Calculated properties

crystal & case & functional & remark & result \\
\hline
SiO2(0001) (α-quartz, 9.7 geminal SiOH/nm²) & etch step (*O)2SiCl2 + HCl(g) + H2O(g) → (*O)SiCl3 + *OH + H2O(g) (HCl breaking the Si-O back bond, with H2O as the proton's relay), in-plane cell area of 1.44 nm² & HSE06-D3(BJ)//r²SCAN+rVV10 with a ωB97M-V cluster correction & r2SCAN+rVV10 missed its lab check on barriers; a lower path may exist & E(TS) − E(separated reactants) 1.30 eV; reverse barrier from the adsorbed products 1.24 eV \\
amorphous Si3N4 substrate covered with NH2 at 4.3 per nm² and NH at 4.3 per nm² & etch step (*N)2(*NH)SiF + HCl(g) → (*N)(*NH)SiClF + *NH (HCl breaking the Si-N back bond (to *N)), Si site, starting coordination 1 F (1.61 Å) + 3 N (1.70, 1.78, 1.82 Å), rupture of the 1.78 Å bond, lateral cell area 1.16 nm² & r²SCAN+rVV10 & this method missed its lab check on barriers; a higher saddle may lie on the way; its edge-sharing tetrahedra may be unusually reactive; one patch of a glass that a learned potential made; one site of one small amorphous model; the saddle covers only part of the step; the surface is metastable, as it has a lower form & E(TS) − E(separated reactants) 0.27 eV; ΔE‡_rev 1.16 eV \\